Calculated properties

1. an adlayer of atomic H on Ru(10-15), 1.35 nm² cell: optB88-vdW//rev-vdW-DF2 mean formation energy per adsorbate (17.7 per nm², against H2(g)) -0.44 eV, mean formation energy per adsorbate (20.7 per nm², against H2(g)) -0.39 eV, mean formation energy per adsorbate (23.6 per nm², against H2(g)) -0.33 eV
2. an adlayer of atomic Cl on Si/Ti-terminated C54-TiSi2(131) (axes a < b < c), 1.11 nm² cell: RPBE//rev-vdW-DF2 (remark: not checked against measurements) mean formation energy per adsorbate (0.9 per nm², against Cl2(g)) -2.57 eV, mean formation energy per adsorbate (3.6 per nm², against Cl2(g)) -2.30 eV, mean formation energy per adsorbate (5.4 per nm², against Cl2(g)) -2.10 eV, mean formation energy per adsorbate (9.0 per nm², against Cl2(g)) -1.58 eV, mean formation energy per adsorbate (10.0 per nm², against Cl2(g)) -1.44 eV
3. an adlayer of CN on Mo/Si-terminated tetragonal MoSi2(110), 1.25 nm² cell: RPBE//rev-vdW-DF2 (remark: not checked against measurements; at best metastable in rev-vdW-DF2; a forced packing, past saturation) mean formation energy per adsorbate (16.8 per nm², against CH4(g), NH3(g) and H2(g)) 5.02 eV
4. (CH3)3CN on Mo(321), A = 1.67 nm²: rev-vdW-DF2 (remark: not checked against measurements) mean formation energy per adsorbate (0.6 per nm², against CH4(g), NH3(g) and H2(g)) 0.83 eV, mean formation energy per adsorbate (1.2 per nm², against CH4(g), NH3(g) and H2(g)) 0.81 eV, mean formation energy per adsorbate (1.8 per nm², against CH4(g), NH3(g) and H2(g)) 0.83 eV, mean formation energy per adsorbate (2.4 per nm², against CH4(g), NH3(g) and H2(g)) 0.83 eV, mean formation energy per adsorbate (3.0 per nm², against CH4(g), NH3(g) and H2(g)) 0.93 eV, mean formation energy per adsorbate (3.6 per nm², against CH4(g), NH3(g) and H2(g)) 1.02 eV